First-principles data

Task: estimate the r²SCAN result for the (100) Pd6CuAl2 surface [Fmmm] (d_slab = 4.0 Å) (remark: doubtful).
Answer: density of states within about 0.2 eV of the Fermi level 0.494 states/eV per atom

Q: What does PBEsol give for the (001) CaRu4Sn6 surface [I-42m] (d_slab = 14.7 Å)?
A: The density of states within about 0.2 eV of the Fermi level is 0.746 states/eV per atom.

Task: estimate the r²SCAN+SOC result for the (110) surface of Ca2PdIn [P4/mmm] (5.0 Å film).
Answer: density of states within about 0.2 eV of the Fermi level 0.423 states/eV per atom

Q: What does HISS give for the (100) CaPdAuGa2 surface [P4/nmm] (d_slab = 6.3 Å) (remark: doubtful)?
A: The density of states within about 0.2 eV of the Fermi level is 0.332 states/eV per atom.

Q: What does r²SCAN give for the (311) L12 PtNi3 surface (d_slab = 5.4 Å)?
A: The density of states within about 0.2 eV of the Fermi level is 0.715 states/eV per atom, the spin polarisation near the Fermi level is -61.12 % and the largest spin moment on one atom is 0.982 μB.

Task: estimate the MS1 result for the (001) surface of ZrPdIn2 [Cmcm] (10.4 Å film).
Answer: density of states within about 0.2 eV of the Fermi level 0.608 states/eV per atom

Task: estimate the HISS result for the (010) surface of Ti2Ni2GeSi [Pmc21] (21.1 Å film).
Answer: density of states within about 0.2 eV of the Fermi level 0.201 states/eV per atom

Task: estimate the PBEsol result for the (11-20) SrIrZnSn surface [R3m] (d_slab = 4.4 Å) (remark: doubtful).
Answer: density of states within about 0.2 eV of the Fermi level 0.537 states/eV per atom

Task: estimate the LDA result for a (100) thin film of Sc2AlN3 (roughly 11 Å in thickness, a {211} face of the cubic parent, outermost scandium substituted with gallium).
Answer: density of states within about 0.2 eV of the Fermi level 0.424 states/eV per atom

Q: What does HSE12s give for a (10-10) thin film of Hf2Si (thickness ≈ 12 Å)?
A: The density of states within about 0.2 eV of the Fermi level is 0.519 states/eV per atom.

Task: estimate the SCAN+rVV10 result for the (100) BaZnIn3 surface [I4mm] (d_slab = 9.4 Å).
Answer: density of states within about 0.2 eV of the Fermi level 0.561 states/eV per atom

Q: What does HSE06 give for the (11-20) Ti2CSb surface [R-3m] (d_slab = 8.0 Å)?
A: The density of states within about 0.2 eV of the Fermi level is 0.400 states/eV per atom.

Q: What does r²SCAN+SOC give for VW2Ge3Si3 [I4mm]?
A: The density of states within about 0.2 eV of the Fermi level is 0.287 states/eV per atom.

Q: What does r²SCAN+rVV10 give for the (101) Y5NiAu4 surface [P4/mmm] (d_slab = 3.4 Å)?
A: The density of states within about 0.2 eV of the Fermi level is 1.310 states/eV per atom.

Q: What does PBEsol give for the (101) Ta4MnSi surface [P4/mcc] (d_slab = 3.9 Å)?
A: The density of states within about 0.2 eV of the Fermi level is 0.959 states/eV per atom.

Task: estimate the vdW-DF2 result for the (11-20) YZrCu2Ga2 surface [P-6m2] (d_slab = 8.5 Å).
Answer: density of states within about 0.2 eV of the Fermi level 0.974 states/eV per atom

Task: estimate the HSE06 result for the (100) La5NiTe2 surface [Pbam] (d_slab = 4.0 Å).
Answer: density of states within about 0.2 eV of the Fermi level 1.173 states/eV per atom

Q: What does r²SCAN give for the (11-20) surface of Au2Cu3InSn6 [R-3] (11.2 Å film)?
A: The density of states within about 0.2 eV of the Fermi level is 0.321 states/eV per atom.

Task: estimate the r²SCAN result for a (110) thin film of Co2Pt2NiAl (thickness ~8 Å, B replacing the outermost Al atoms) (remark: doubtful: this method may have relaxed the cell to another structure than the given one).
Answer: density of states within about 0.2 eV of the Fermi level 0.716 states/eV per atom and spin polarisation near the Fermi level -36.19 %

Task: estimate the HSE06 result for the (11-20) Co3Zn surface [P-6m2] (d_slab = 7.5 Å) (remark: doubtful: the cells may be in different spin or electronic states, so their differences needn't come from the stated change).
Answer: density of states within about 0.2 eV of the Fermi level 0.180 states/eV per atom, spin polarisation near the Fermi level 44.75 % and largest spin moment on one atom 2.162 μB

Q: What does SG4 give for CaMg2Y3 [P4/mmm]?
A: The density of states within about 0.2 eV of the Fermi level is 1.363 states/eV per atom.

Task: estimate the BEEF-vdW result for the (100) Cu3In surface [I4/mmm] (d_slab = 3.8 Å).
Answer: density of states within about 0.2 eV of the Fermi level 0.454 states/eV per atom

Task: estimate the r²SCAN+SOC result for the (11-20) Ti3MoC3N surface [R3m] (d_slab = 7.6 Å).
Answer: density of states within about 0.2 eV of the Fermi level 0.372 states/eV per atom

Q: What does r²SCAN give for the (001) Ti2Ta2Nb2C3 surface [C2/m] (d_slab = 14.5 Å)?
A: The density of states within about 0.2 eV of the Fermi level is 0.624 states/eV per atom.